At the PBE+D3(BJ) level, HfSe2 (P-3m1) (at 2 GPa) shows a min. optical phonon freq. at Γ (imag. as negative) of 106.9 cm⁻¹.